Simulation summary

Crystal  Symmetry  System  Method  Remark  Result
interstitial Mn in amorphous HfO$_{2}$  -  charge +1, Fermi level at mid-gap, mean over cells' lowest sites  r2SCAN+rVV10 on r2SCAN geometries  not checked against measurements; a learned potential made the glass; an electronic state is unsure; the glass settled further in some cells; charge or spin leaves the guest in some cells  solution energy (against bulk Mn) -0.04 eV; solution energy (against a free Mn atom) -3.50 eV
Co  Fm$\bar{3}$m  P bound to a monovacancy, ferromagnetic, P next to 12 Co, including the vacancy's formation, P taken from PH3 with release of H2  PBEsol on rescaled RPBE geometries  not checked against measurements  solution energy (without zero-point energy) -1.27 eV; solution energy (with zero-point energy from RPBE) -1.47 eV
Ta$_{4}$N$_{3}$  I4/mmm  Pd$_{Ta}$, vacancy-ordered rock-salt structure, the lowest of the inequivalent sites  PBEsol on r2SCAN geometries  not checked against measurements  solution energy (against bulk Pd and bulk Ta) 2.13 eV
amorphous-phase HfAl$_{2}$O$_{5}$  -  one H2 molecule, at one cell's lowest site, centred 2.27 Å from the nearest atom of the undisturbed glass, closest contact H to O 2.03 Å  rev-vdW-DF2 on r2SCAN+rVV10 geometries  not checked against measurements; a learned potential made the glass; for the intact gas, which may also react with the glass  solution energy (from the free gas, negative if bound) 0.29 eV
Nb$_{2}$N  P$\bar{3}$1m  La$_{Nb}$, rich limits set by the pure elements or spontaneous vacancies, ignoring other compounds  DFT-r2SCAN  not checked against measurements  solution energy (Nb-rich, La from bulk La) 2.77 eV; solution energy (N-rich, La from bulk La) 1.19 eV
an extra B atom in amorphous TiSi  -  relaxed from the largest voids, mean over sites  PBEsol on r2SCAN geometries  not checked against measurements; a learned potential made the glass; the glass settled further at some sites  solution energy (against bulk B) -0.05 eV
NbSi$_{2}$  P6$_{2}$22  W$_{Nb}$  PBEsol on r2SCAN geometries  not checked against measurements  solution energy (against bulk W and bulk Nb) 0.80 eV
interstitial Y in amorphous LaAlO$_{3}$  -  charge +2, Fermi level at mid-gap, mean over cells' lowest sites  DFT-r2SCAN  not checked against measurements; a learned potential made the glass; charge or spin leaves the guest in some cells  solution energy (against bulk Y) -3.04 eV; solution energy (against a free Y atom) -7.15 eV
interstitial Ru in amorphous GeSe  -  charge +3, Fermi level at mid-gap, mean over cells' lowest sites  PBEsol on r2SCAN geometries  not checked against measurements; a learned potential made the glass; charge or spin leaves the guest in some cells  solution energy (against bulk Ru) 0.58 eV; solution energy (against a free Ru atom) -7.18 eV
TaN  P$\bar{6}$m2  Ir$_{N}$, rich limits set by the pure elements or spontaneous vacancies, ignoring other compounds  optB86b-vdW on r2SCAN geometries  not checked against measurements  solution energy (Ta-rich, Ir from bulk Ir) 7.59 eV; solution energy (N-rich, Ir from bulk Ir) 10.26 eV
Pd$_{2}$Si  P$\bar{6}$2m  Cd$_{i}$  RPBE on r2SCAN geometries  not checked against measurements  solution energy (against bulk Cd) 0.66 eV
amorphous-phase GeS$_{2}$  -  one HF molecule, at one cell's lowest site, centred 2.52 Å from the nearest atom of the undisturbed glass, closest contact H to S 1.92 Å  rev-vdW-DF2 on r2SCAN+rVV10 geometries  not checked against measurements; a learned potential made the glass  solution energy (from the free gas, negative if bound) -0.58 eV
interstitial Mn solute atom in hydrogen-containing amorphous silicon nitride (SiN:H, 20% H)  -  charge +3, Fermi level at mid-gap, mean over cells' lowest sites  PBEsol on r2SCAN geometries  not checked against measurements; the glass is a bond-switching model; the guest binds to a flaw of the glass in some cells  solution energy (against bulk Mn) 4.66 eV; solution energy (against a free Mn atom) 0.11 eV
AuAl$_{2}$  Fm$\bar{3}$m  one He atom captured by the Al monovacancy, He next to 7 Al and 6 Au, including the vacancy's formation, He taken from He gas, removed Al referred to the pure element  r2SCAN+rVV10 on rescaled r2SCAN geometries  not checked against measurements; a site further from the vacancy may bind it more  solution energy (without zero-point energy) 3.03 eV; solution energy (with zero-point energy from r2SCAN) 3.11 eV
Mo$_{3}$Si  Pm$\bar{3}$n  one C atom captured by the Mo monovacancy, C next to 1 Si and 5 Mo, including the vacancy's formation, C taken from diamond, removed Mo referred to the pure element  r2SCAN+rVV10 on rescaled r2SCAN geometries  not checked against measurements  solution energy (without zero-point energy) 3.62 eV
amorphous-phase Na$_{2}$Si$_{2}$O$_{5}$  -  one He atom, at one cell's lowest site, centred 2.31 Å from the nearest atom of the undisturbed glass, closest contact He to Na 2.35 Å  PBE0-D3(BJ) on r2SCAN+rVV10 geometries  not checked against measurements; a learned potential made the glass  solution energy (from the free gas, negative if bound) 0.02 eV
IrAl  Pm$\bar{3}$m  Sb$_{Al}$  RPBE on r2SCAN geometries  not checked against measurements; may not be converged with the cell's size  solution energy (against bulk Sb and bulk Al) 4.48 eV
TiSi  Pnma  In$_{Si}$, rich limits set by the pure elements or spontaneous vacancies, ignoring other compounds  DFT-r2SCAN  not checked against measurements  solution energy (Ti-rich, In from bulk In) 0.67 eV; solution energy (Si-rich, In from bulk In) 2.28 eV
Ni2Al3  P-3m1  N trapped at a vacancy of Al, the lowest of the inequivalent Al sites, N next to 4 Al, one Ni atom moved from its own site to a site of Al, including the vacancy's formation, N taken from NH3 with release of H2, removed Al referred to the pure element  RPBE on rescaled r2SCAN geometries  not checked against measurements  solution energy (without zero-point energy) 3.80 eV; solution energy (with zero-point energy from r2SCAN) 3.39 eV
Ta$_{2}$AlC  P6$_{3}$/mmc  Cl$_{i}$, most stable site, Cl next to 2 Ta and 3 Al, Cl taken from HCl with release of H2  PBEsol on rescaled r2SCAN geometries  not checked against measurements  solution energy (without zero-point energy) 2.87 eV; solution energy (with zero-point energy from r2SCAN) 2.87 eV
interstitial La in amorphous HfSiO$_{4}$  -  charge +1, Fermi level at mid-gap, mean over cells' lowest sites  DD-PBE0 on r2SCAN geometries  not checked against measurements; a learned potential made the glass  solution energy (against a free La atom) -7.22 eV
W$_{2}$C  P$\bar{3}$1m  Be$_{W}$  DFT-r2SCAN  not checked against measurements  solution energy (against bulk Be and bulk W) 0.71 eV
interstitial Rh in amorphous LaAlO$_{3}$  -  charge +2, Fermi level at mid-gap, mean over cells' lowest sites  r2SCAN+rVV10 on r2SCAN geometries  not checked against measurements; a learned potential made the glass  solution energy (against bulk Rh) 2.23 eV; solution energy (against a free Rh atom) -3.55 eV
ZrSi$_{2}$  Cmcm  B$_{i}$, most stable site, B takes a site of Si and pushes that atom out, B next to 3 Si, host Si displaced off the lattice sites, B taken from B2H6 with release of H2  PBEsol on rescaled r2SCAN geometries  not checked against measurements  solution energy (without zero-point energy) 2.42 eV; solution energy (with zero-point energy from r2SCAN) 2.08 eV
Ta$_{2}$C  P$\bar{3}$m1  Y$_{Ta}$, rich limits set by the pure elements or spontaneous vacancies, ignoring other compounds  optB86b-vdW on r2SCAN geometries  not checked against measurements  solution energy (Ta-rich, Y from bulk Y) 1.92 eV; solution energy (C-rich, Y from bulk Y) 0.93 eV
interstitial Mo in amorphous ZrO$_{2}$  -  charge +4, Fermi level at mid-gap, mean over cells' lowest sites  DFT-r2SCAN  not checked against measurements; a learned potential made the glass  solution energy (against bulk Mo) -0.66 eV; solution energy (against a free Mo atom) -6.27 eV
an extra Ir atom in amorphous GeSe  -  charge +3, Fermi level at mid-gap, mean over cells' lowest sites  r2SCAN+rVV10 on r2SCAN geometries  not checked against measurements; a learned potential made the glass  solution energy (against bulk Ir) 0.12 eV; solution energy (against a free Ir atom) -7.46 eV
an extra Fe atom in hydrogenated amorphous silicon nitride (SiN:H) with 20% H  -  charge +2, Fermi level at mid-gap, mean over cells' lowest sites  r2SCAN+rVV10 on r2SCAN geometries  not checked against measurements; the glass is a bond-switching model; the guest binds to a flaw of the glass in some cells  solution energy (against bulk Fe) 2.92 eV; solution energy (against a free Fe atom) -1.97 eV
TiAl$_{3}$  I4/mmm  S$_{i}$, most stable site, S next to 2 Ti and 4 Al, S taken from H2S with release of H2  DFT-r2SCAN  not checked against measurements  solution energy (without zero-point energy) 2.23 eV; solution energy (with zero-point energy) 2.16 eV
an extra Ta atom in amorphous W36Si14N50  -  relaxed from the largest voids, mean over sites  DFT-r2SCAN  not checked against measurements; a learned potential made the glass; the glass settled further at some sites  solution energy (against bulk Ta) -1.48 eV
extra Mn atom in OSG (SiCOH) with a methyl group on every Si  -  charge 0, mean over cells' lowest sites  DFT-r2SCAN  not checked against measurements; the glass is a bond-switching model  solution energy (against bulk Mn) 2.19 eV; solution energy (against a free Mn atom) -1.03 eV
amorphous-phase GeO$_{2}$  -  one NH3 molecule, at one cell's lowest site, centred 2.35 Å from the nearest atom of the undisturbed glass, closest contact N to Ge 2.09 Å  rev-vdW-DF2 on r2SCAN+rVV10 geometries  not checked against measurements; a learned potential made the glass  solution energy (from the free gas, negative if bound) -1.13 eV